DFT results

When Cu substituting for Rh in RhSn [P-3m1] (1 in 18) is calculated with LDA (remark: doubtful: it includes the strain energy of another functional's geometry), the substitution energy is 0.73 eV.

We ran MACE-MPA-0 (machine-learned potential) on Ga_{Sn} (next to 6 Se) in TaSn2SSe5 [P3m1, No. 156] (site fraction 1/8) (remark: doubtful: it includes the strain energy of another functional's geometry) and found that its substitution energy is 0.03 eV.

We ran r²SCAN on Nb_{Cd} in chalcopyrite cadmium germanium arsenide [I-42d, No. 122] (site fraction 1/10) and found that its substitution energy is 1.49 eV.

When Fe_{Mo} (next to 4 S and 2 Se) in Mo3VS4Se4 [Imm2, No. 44] (site fraction 1/6) is calculated with PBEsol (remark: doubtful: it includes the strain energy of another functional's geometry), the substitution energy is 1.22 eV.

We ran r²SCAN on Ag_{Ti} in HfTiMoSi6 [P2, No. 3] (site fraction 1/4) and found that its substitution energy is 4.06 eV.

When S_{O} in CaBiO2I [Cmcm, No. 63] (site fraction 1/12) is calculated with r²SCAN+D3(BJ)-ATM, the substitution energy is 3.12 eV.

When Sb_{In} in L12 Ni3In (site fraction 1/8) is calculated with LDA (remark: doubtful: it includes the strain energy of another functional's geometry), the substitution energy is -0.41 eV.

We ran PET-MAD-S 1.6 (machine-learned potential) on Pd_{Ir} in Y3Ir2AgIn3 [P31m, No. 157] (site fraction 1/6) and found that its substitution energy is -0.47 eV.

When Al_{Si} in iron disilicide (FeSi2) [P4/mmm, No. 123] (site fraction 1/36) is calculated with MACE-MPA-0 (machine-learned potential), the substitution energy is -0.13 eV.

We ran MS1 on Se_{Te} in ScSbTe [I4/mmm, No. 139] (site fraction 1/10) and found that its substitution energy is -0.41 eV.

We ran LDA on Sb substituting for Te (site 1 of 3) in In4SSe2Te3 [Cm] (1 in 9) (remark: doubtful: it includes the strain energy of another functional's geometry) and found that its substitution energy is 0.71 eV.

We ran OFR2 on Mo substituting for Al in V2AlC MAX phase [P63/mmc] (1 in 8) (remark: doubtful: it includes the strain energy of another functional's geometry) and found that its substitution energy is 1.15 eV.

When Zn_{Ga} (site 2 of 2) in ordered In1.5Ga0.5O3 [R-3, No. 148] (site fraction 1/4) is calculated with HSE06 (remark: doubtful: it includes the strain energy of another functional's geometry), the substitution energy is 3.80 eV.

When Si substituting for Ga (site 1 of 2) in Cu11Ga3 [Pm] (1 in 6) is calculated with LDA (remark: doubtful: it includes the strain energy of another functional's geometry), the substitution energy is 0.15 eV.

When Sr_{La} in perovskite lanthanum titanium trioxide [Pnma, No. 62] (site fraction 1/8) is calculated with OFR2 (remark: doubtful: it includes the strain energy of another functional's geometry), the substitution energy is -0.15 eV.

We ran r²SCAN on Cl_{Te} (site 3 of 3) in ordered HgS0.2Se0.2Te0.6 [Cm, No. 8] (site fraction 1/9) (remark: doubtful: it includes the strain energy of another functional's geometry) and found that its substitution energy is -0.50 eV.